Compound; Space group; System; Functional; Remark; Formation energy [eV]
Al6Se5S; Cm, monoclinic; neutral missing Al atom (site 6 of 6), 36-atom supercell, elemental reference states; MACE-MPA-0+D3(BJ) (machine-learned potential); -; 1.87
CdHgTe2; R3m; neutral Hg vacancy, 28-atom cell, from the pure elements; WC; doubtful: it includes the strain energy of another functional's geometry; 1.79